Computed values

- tetragonal Mg6NiPtPd4 in I4/mmm, under uniaxial strain of -0.8% in the [001] direction: HSE cell volume per atom 15.4 Å3/atom
- Sb2SO6 in C2/c, -2.25% biaxial strain in the (010) plane, other dimensions held: GGA-PBEsol E_strained − E_unstrained 4.690 meV atom⁻¹, average in-plane stress (tensile positive) -2.725 GPa
- orthorhombic Ga3BP4 in Amm2: SCAN calculated minimum direct band gap 1.156 eV
- tetragonal LaAuZn3 in I4mm, with the lattice vectors of SrAuZn3: GGA-PBEsol calculated band-gap energy 0.00 eV
- Sc3FeO in Pm-3m: r²SCAN cell volume per atom 16.5 Å3/atom
- trigonal SrZn2F6 in P-31m, under uniaxial strain of +2% in the [1-100] direction: GGA-PBEsol (remark: without LO-TO splitting) ω_max(Γ) 436 1/cm
- monoclinic RbTaSBr4 in C2: LDA hole effective mass (harmonic mean over directions) 1.419 m0
- PtCuAl2 in Cmme: PET-MAD-S 1.6 (machine-learned potential) shear modulus (VRH average) 29.12 GPa, modulus of elasticity (Hill average) 81.71 GPa, Poisson's ratio (Hill) 0.403, longitudinal sound speed in the polycrystalline material 4.361 km/s, shear sound speed (polycrystalline) 1.757 km/s, θD from the mean sound velocity 247.2 K